Calculated properties

| Crystal | Symmetry | Case | Method | Result |
|---|---|---|---|---|
| V2MoB6 | P6/mmm | neutral Mo vacancy, 54-atom cell | PBEsol | electronic DOS in a window of about ±0.4 eV centered on the Fermi energy 0.403 states/eV per atom |
| Ca4Y3ScTe8 | R-3m | neutral Ca-on-Te antisite (next to 3 Ca, 1 Sc and 2 Y), 32-atom cell | PBEsol | electronic DOS in a window of about ±0.4 eV centered on the Fermi energy 0.500 states/eV per atom |
| Sn2Si5C6Ge | R3m | N substituting for C (site 4 of 6), 1 in 18 | LDA | electronic DOS in a window of about ±0.4 eV centered on the Fermi energy 0.120 states/eV per atom |
| HfCoNi₄ | F4̄3m, #216 | V_Ni[0], 24-atom host supercell | r2SCAN | electronic DOS in a window of about ±0.4 eV centered on the Fermi energy 0.788 states/eV per atom; degree of spin polarisation around EF -42.98 %; net spin magnetic moment per cell 10.31 μB; max. atomic spin moment ms 1.812 μB |